First-principles data

V_O with 2 N substituting for 2 adjacent O, near the amorphous HfO2/amorphous SiO2 interface, 0.3 Å from interface 1 on the amorphous HfO2 side by DFT (r2SCAN) (remark: one site in one model; shallow levels aren't counted; involves a charge at which two N have bonded as N2 or its anion; the defect moves or rebonds away from this site; includes a wider rearrangement of the stack) => stable defect charge at EF − EV = 0, with EV that of a-HfO2 6 e, q at EF = E_CBM of amorphous HfO2 -2 e